At the transition-state theory on rev-vdW-DF2//r2SCAN+rVV10 level, the etch step (*O)3Si(OCH3) + H2O(g) → (*O)3Si(OH) + CH3OH(g) (H2O replacing OCH3) on α-cristobalite SiO2(101) with 4.9 OCH3 per nm² (1.63 nm² cell) (remark: r2SCAN+rVV10 missed its lab check on barriers) shows a log10 of the rate of crossing the barrier in s⁻¹ (from the gas at 1 Torr, per free site, 25 °C) of -15.5, a log10 of the rate of crossing the barrier in s⁻¹ (from the gas at 1 Torr, per free site, 250 °C) of -8.2, a log10 of the rate of crossing the barrier in s⁻¹ (from the gas at 1 Torr, per free site, 600 °C) of -4.1, a log10 of the rate constant of crossing the barrier in s⁻¹ (from the adsorbed state, 25 °C) of -12.2, a log10 of the rate constant of crossing the barrier in s⁻¹ (from the adsorbed state, 250 °C) of -2.3 and a log10 of the rate constant of crossing the barrier in s⁻¹ (from the adsorbed state, 600 °C) of 2.9.